1. AuBiSr (P63mc), (11-20) surface, slab thickness = 9.6 Å: PET-OMat-S (machine-learned potential) specific surface energy 0.50 J/m^2